First-principles data

rock-salt LaTe (Fm3̄m) was studied in r²SCAN+rVV10, where its Ep,mid/Ep,max of the three principal plasma energies equals 1, its solar absorptance αs (flat surface) equals 52 %, its daylight transmittance at a film thickness of 10 nm equals 72 %, its −ε1/ε2 at 633 nm equals 0.00, its reflectance at 633 nm equals 28 % and its reflectance difference between polarizations at 633 nm equals 0 points.
Within r²SCAN, ordered Ba₀.₅Ca₀.₅SnTeO₆ (P312) is found to have a cell volume per atom of 14.6 Å3/atom.
Within a fit to the RPA's screening (on r²SCAN's bands), SiC (Pmn2₁) is found to have a range-separation parameter of the model dielectric function of 1.42 Å⁻¹.
LiRh₂Ga₃ (P3̄m1) (spin-orbit: if heavy) was studied in phonons alone in r²SCAN, at 300 K, where its ρph(300 K) from r2SCAN with any SOC correction equals 18.37 uOhm cm and its conduction-electron mean free path at 300 K calculated with r2SCAN plus any correction for spin-orbit interaction equals 6.2 nm.
Within r²SCAN+rVV10, LiGa₄As₃Te₂ (I4̄m2) is found to have a calculated energy band gap of 1.03 eV.
ordered CdSe₀.₅S₀.₅ (R3m) (temperature: 300) was studied in HSE, where its lattice contribution to the thermal conductivity at 300 K, maximum over all directions (Boltzmann transport, HSE06) equals 10.59 W/(m·K), its Tr(κL)/3 of the isotope-pure crystal at 300 K from the phonon Boltzmann equation with HSE06 equals 10.82 W/(m·K), its fractional four-phonon scattering rate Γ4/Γ_tot of heat-carrying phonons at 300 K from the HSE06 Boltzmann transport equation (BTE) equals 33.3 %, its phonon mean free path at 50% cumulative lattice thermal conductivity at 300 K (BTE, HSE06) equals 282.3 nm, its lattice thermal conductivity κa at 300 K (Boltzmann transport, HSE06 hybrid functional) equals 10.51 W/(m·K) and its bb component of the lattice thermal conductivity tensor at 300 K (BTE with HSE06 force constants) equals 10.51 W/(m·K).
The (0001) face of NaYO₂ (R3̄m) was studied in r²SCAN, where its γ_surf equals 0.90 J/m2.
Within r²SCAN0, Lu2O3 (C2/m) is found to have a calculated min. direct gap of 6.63 eV and a mass per unit volume of 10.27 g/cm³. Measurements on Lu2O3 (Ia-3) find a band gap of 5.5 eV and a density of 9.4 g/cm³ (powder).
Within r²SCAN+rVV10, SbAsSe₃ (C2) is found to have a cell volume per atom of 27.7 Å3/atom.
Within HSE06, on the structure from r²SCAN, Gd₆WO₁₂ (R3̄) is found to have an optical dielectric constant ε∞ calculated with HSE06 of 4.14.
Within rev-vdW-DF2, CaYSbS (R3m) is found to have a formation enthalpy of -1.64 eV per atom.
C40 TaSi2 (P6222) was studied in Meep, on r²SCAN+rVV10, where its WGP extinction ratio at 365 nm equals 54.4 dB and its wire-grid polarizer transmittance at 365 nm equals 58 %.
Within r²SCAN, KLaW₂O₈ (I4̄) is found to have a net magnetization of 0.00 Bohr magnetons per atom.
ordered Ga₀.₇₅Al₁.₂₅O₃ (Pm) (temperature: 300) was studied in r²SCAN, where its κph ∥ c (300 K, BTE, r2SCAN) equals 18.29 W/(m·K).
LiZn₂GaO₄ (I4̄2m) was studied in r²SCAN, where its bulk modulus K equals 120 GPa.
WSeS (P-6m2) was studied in r²SCAN+rVV10, where its G-modulus equals 41 GPa and its modulus of elasticity equals 99 GPa.
The (201) face of LiGe₂Br₅ (C2/m) was studied in r²SCAN+rVV10, where its γ_surf equals 0.17 J/m2.
Within r²SCAN+rVV10, CuSn₂Bi₃ (Imm2) is found to have a net magnetization of 0.00 Bohr magnetons per atom.
Cs₃NiO₃ (P1̄) was studied in r²SCAN+U, where its bulk modulus K equals 23 GPa.
Within HSE, LaBiMgSiO₆ (P2₁) is found to have a cell volume per atom of 11.1 Å3/atom.
Ho₂O₂(SO₄) (C2/c) was studied in r²SCAN, where its bulk modulus K equals 140 GPa.
Within r²SCAN+rVV10, PtS2 (Fd-3m) is found to have a calculated energy band gap of 1.50 eV. In the lab, PtS2 (P-3m1) shows a band gap of 0.95 eV.
ordered Mg₀.₃₇₅Cd₀.₆₂₅Sb (P1) (temperature: 900, bands: hse06, carriers: holes, doping: 19) was studied in phonons at Γ and the response to a field (r²SCAN+rVV10), where its zero-frequency dielectric constant ε(0) given to AMSET equals 24.0 and its effective POP energy equals 13 meV.
Within r²SCAN+rVV10, BiHgSe (P3̄m1) is found to have a net magnetization of 0.00 Bohr magnetons per atom.
The (110) face of ZnTiN₂ (I4̄2d) was studied in r²SCAN, where its ionization potential (IP) equals 4.56 eV.
Within r²SCAN, half-Heusler NaMgP (F4̄3m) is found to have a mass per unit volume of 2.05 g/cm³, an energy relative to competing phases of 98 meV per atom and an E_coh per atom of 2.73 eV per atom.
TiTcRuZn (F4̄3m) was studied in r²SCAN, where its cell volume per atom equals 14.1 Å3/atom.
CuV3O8 (P-1) (temperature: 300) was studied in r²SCAN, where its κph ∥ c (300 K, BTE, r2SCAN) equals 2.32 W/(m·K).
Within r²SCAN, Ti4C3 (Cmmm) is found to have a net magnetization of 0.00 Bohr magnetons per atom.
Within r²SCAN, Si2O3Se (Ima2) is found to have an ion-clamped dielectric constant (r²SCAN) of 2.77.
GdMnNi₂Sb₂ (I4̄2d) was studied in r²SCAN, where its net magnetization equals 0.49 Bohr magnetons per atom.
Within r²SCAN, Cu2BN (P-3m1) is found to have a net magnetization of 0.00 Bohr magnetons per atom.